Within PBEsol, Li₂AcBS₄(100) in I4̄2m (film thickness 9.5 Å) is found to have an electron affinity of 4.05 eV.

The (010) surface of rubidium silver mercury selenide (RbAgHgSe₂) in C2/m (film thickness 8.8 Å) was studied in HSE06, where its electron affinity equals 2.69 eV.

An I_Br⁰ center in a sheet of AcFBrI (36-atom supercell) was studied in r2SCAN (remark: doubtful), where its electron affinity equals 2.85 eV.

Within LDA, the (110) surface of aluminum nitride (AlN) in P4₂/mnm (film thickness 16.8 Å) is found to have an electron affinity of 3.49 eV. Experimentally, AlN (phase not stated) has an electron affinity of 1.9 eV (clean surface, approximate).

The (10-10) surface of GaSiO3 in P-31m (8.1 Å film) was studied in HSEsol, where its electron affinity equals 3.74 eV.

Within TASK, ordered Ga₀.₅Al₀.₅P(100) in C2/m (film thickness 19.3 Å) is found to have an electron affinity of 3.50 eV.

Within PBEsol+SOC, a sheet of MnPd2O6 in P-31m (1 layer) is found to have an electron affinity of 6.39 eV.

The (110) surface of potassium strontium rhodium hydride (KSrRhH₆) in F4̄3m (film thickness 8.1 Å) was studied in rev-vdW-DF2, where its electron affinity equals 2.25 eV.

The (110) surface of barium cadmium phosphide (Ba₂CdP₂) in Cmc2₁ (film thickness 12.9 Å) was studied in BLYP, where its electron affinity equals 0.83 eV.

Within LDA, a sheet of HRhS2 in Pmn21 (2 layers) is found to have an electron affinity of 4.93 eV.

Within rVV10, a 2D sheet of rhombohedral CrI₃ (1 ML) is found to have an electron affinity of 4.60 eV.

A 2D sheet of zirconium tin selenide (ZrSnSe₄) in Cmc2₁ (1 ML) was studied in MS-PBEl, where its electron affinity equals 3.98 eV.

In₄GaP₄As(100) in Imm2 (film thickness 6.2 Å) was studied in HSE06, where its electron affinity equals 4.47 eV.

A sheet of MgVI4 in P2/m (2 layers) was studied in HISS, where its electron affinity equals 2.67 eV.

A-type La₂O₃(101̄1) (film thickness 11.8 Å) was studied in PBEsol, where its electron affinity equals 1.12 eV. In experiments on La2O3 (P-3m1), the electron affinity is 1.9 eV.

The (11-20) surface of FrLuS2 in P63/mmc (6.0 Å film) was studied in HSE12, where its electron affinity equals 1.50 eV.

The (111) surface of antifluorite Mg2Ge in Fm-3m (3.7 Å film) was studied in PBEsol+D3(BJ), where its electron affinity equals 2.88 eV.

CaAgAsO₄(100) in I4̄ (film thickness 8.4 Å) was studied in HSE06, where its electron affinity equals 3.39 eV.

Within PBEsol, the (010) surface of SnGeSeTe in R3m (4.2 Å film) is found to have an electron affinity of 3.92 eV.

A 2D sheet of WMo₃Se₄Te₄ in Cm (3 ML) was studied in rVV10 (remark: doubtful), where its electron affinity equals 5.35 eV.

Within HISS, the (010) surface of indium aluminum nitride (InAl₂N₃) in Imm2 (film thickness 14.6 Å) is found to have an electron affinity of 3.57 eV.

Within PBEsol, Pb₄SnS₃Se₂(010) in Cm (film thickness 8.4 Å) is found to have an electron affinity of 3.49 eV.

Within HISS, the (001) surface of cesium gallium selenide (CsGaSe₂) in C2/c (film thickness 11.3 Å) is found to have an electron affinity of 2.32 eV.

The (100) surface of Ga3Al2N2P3 in I-4m2 (7.2 Å film) was studied in HSE06, where its electron affinity equals 3.95 eV.